With PBEsol+D3(BJ), we obtain for ZnAg3 (0001) (space group P63/mmc) (d_slab = 11.6 Å) (remark: doubtful: it includes the strain energy of another functional's geometry) a surface energy of 1.68 J m⁻².
With LAK, we obtain for the (001) surface of YInN2 (space group I41/amd) (4.6 Å film) (remark: doubtful: it includes the strain energy of another functional's geometry) a surface energy of 0.90 J m⁻².
With PBE+D3(BJ), we obtain for K2MgH2F2 (001) (space group I4/mmm) (d_slab = 19.9 Å) a surface energy of 0.28 J m⁻².
Calculations on MgZn2Te3 (11-20) (space group P3m1) (d_slab = 8.7 Å) with PBE (remark: doubtful: it includes the strain energy of another functional's geometry) yield a surface energy of 0.29 J m⁻².
With PBE, we obtain for ordered Mg0.8Zn0.2O (001) (space group Immm) (d_slab = 7.4 Å) (remark: doubtful: it includes the strain energy of another functional's geometry) a surface energy of 2.16 J m⁻².
Calculations on CdCl2 (001) (space group Pnnm) (d_slab = 5.8 Å) with PBEsol yield a surface energy of 0.36 J m⁻².
With WC, we obtain for La2ScInO6 (010) (space group P21/c) (d_slab = 5.9 Å) (remark: doubtful: it includes the strain energy of another functional's geometry) a surface energy of 1.20 J m⁻².
Calculations on SrAg2AlSb (100) (space group I4mm) (d_slab = 6.7 Å) with PET-OMat-S (machine-learned potential) yield a surface energy of 0.65 J m⁻².
Calculations on Pb3S2Se (10-10) (space group P-3m1) (d_slab = 14.6 Å) with PBEsol yield a surface energy of 0.45 J m⁻².
With SevenNet-l3i5 (machine-learned potential), we obtain for MoRu (11-20) (space group P-6m2) (d_slab = 9.7 Å) a surface energy of 2.64 J m⁻².
With r2SCAN, we obtain for the (11-20) surface of CuPt-ordered GaAlAs2 (space group R3m) (8.1 Å film) a surface energy of 0.78 J m⁻².
With PBEsol, we obtain for the (10-10) surface of TiCrSb2 (space group P-3m1) (10.5 Å film) a surface energy of 1.26 J m⁻².
With PBE, we obtain for InAlNSb (11-20) (space group R3m) (d_slab = 7.9 Å) a surface energy of 0.26 J m⁻².
Calculations on the (110) face of stishovite (SiO2) (d_slab = 8.9 Å) with r2SCAN+D4 (remark: doubtful: it includes the strain energy of another functional's geometry) yield a surface energy of 1.78 J m⁻². In the lab, SiO2 (amorphous) shows a mean surface energy of 0.259 J/m² (296 K, surface enthalpy, dried precipitated silica gel, heat of solution calorimetry).
With PBEsol, we obtain for Al5PAs3Sb (010) (space group Cm) (d_slab = 4.1 Å) a surface energy of 0.65 J m⁻².
Calculations on Te-I (0001) (d_slab = 8.0 Å) with PET-OMat-S (machine-learned potential) yield a surface energy of 0.43 J m⁻².
With PBEsol, we obtain for L10 NiCu (110) (d_slab = 3.5 Å) a surface energy of 2.28 J m⁻².
With SevenNet-l3i5 (machine-learned potential), we obtain for TiNbSi4 (110) (space group F222) (d_slab = 4.1 Å) a surface energy of 1.57 J m⁻².
Calculations on NaBiS2 (11-20) (space group R-3m) (d_slab = 4.0 Å) with LDA yield a surface energy of 0.44 J m⁻².
With SevenNet-l3i5 (machine-learned potential), we obtain for ordered TiGe0.5Si1.5 (100) (space group C2) (d_slab = 8.5 Å) a surface energy of 1.56 J m⁻².
With LAK, we obtain for FeTeS (100) (space group Pmn21) (d_slab = 3.6 Å) (remark: doubtful: it includes the strain energy of another functional's geometry) a surface energy of 0.64 J m⁻².
With PBE+D3(BJ), we obtain for ordered Sn0.5Si0.5O2 (010) (space group Cmmm) (d_slab = 12.9 Å) (remark: doubtful: it includes the strain energy of another functional's geometry) a surface energy of 1.44 J m⁻².
Calculations on Fe2CoNi2 (110) (space group I4/mmm) (d_slab = 7.0 Å) with EAM (force field) yield a surface energy of 1.79 J m⁻².
With PW91, we obtain for ordered W0.5Mo0.5 (001) (space group Pmmm) (d_slab = 4.4 Å) (remark: doubtful: it includes the strain energy of another functional's geometry) a surface energy of 2.85 J m⁻².
Calculations on KCaCO3F (11-20) (space group P-6m2) (d_slab = 5.2 Å) with r2SCAN (remark: doubtful: it includes the strain energy of another functional's geometry) yield a surface energy of 0.52 J m⁻².
Calculations on BiSbSTe2 (010) (space group Cm) (d_slab = 4.2 Å) with PET-OMAD-S (machine-learned potential) yield a surface energy of 0.24 J m⁻².
With PBEsol, we obtain for wurtzite GaP (10-10) (space group P63mc) (d_slab = 13.3 Å) a surface energy of 0.75 J m⁻². Experimentally, GaP (zinc-blende, F-43m) has a surface energy of 1.9 J/m² ((110) face).
With EAM (force field), we obtain for the (010) surface of TaWMo (space group Cmmm) (20.3 Å film) a surface energy of 2.29 J m⁻².
Calculations on C54 TiSi2 (001) (d_slab = 6.4 Å) with PBE yield a surface energy of 1.92 J m⁻².
With PET-OMat-S (machine-learned potential), we obtain for the (11-20) surface of BaNa9 (space group P-6m2) (7.8 Å film) a surface energy of 0.18 J m⁻².
With PET-OMAD-S (machine-learned potential), we obtain for Si3CGe2 (100) (space group I-4m2) (d_slab = 7.2 Å) a surface energy of 1.08 J m⁻².
With LDA, we obtain for the (010) surface of TaNbP2 (space group Imm2) (6.7 Å film) (remark: doubtful: it includes the strain energy of another functional's geometry) a surface energy of 3.11 J m⁻².